Calculations on ZrMnPt6 intermetallic in Fm-3m with r2SCAN yield an average C_abs/V of a small sphere in water (λ = 400–700 nm) of 8.4 μm² per μm³.
Calculations on Sr4Ir6O19 (strontium iridium oxide) in I23 with r2SCAN yield an average C_abs/V of a small sphere in water (λ = 400–700 nm) of 20.5 μm² per μm³.
Calculations on orthorhombic SnTi3 with r2SCAN yield an average C_abs/V of a small sphere in water (λ = 400–700 nm) of 14.5 μm² per μm³.